First-principles data

We ran r²SCAN+rVV10 on a freestanding HfO<sub>2</sub> membrane with (101) faces and 8 cation layers, derived from the polar oIII polymorph (Pca2_1) (P ∥ c, 3 HF(ads) per face, 36 Å² cell) (remark: not checked against measurements; includes the effect of the field from its faces' net charge; it may have no barrier to the lower form; only metastable) and found that its excess stress per surface in the direction of the 5.01 Å cell edge (positive values tensile) is -1.02 N/m, its surface excess stress per side of the slab, at right angles to the 5.01 Å cell axis (negative if compressive) is -0.48 N/m and its absolute excess shear stress per surface along the 5.01 Å lattice vector is 0.34 N/m.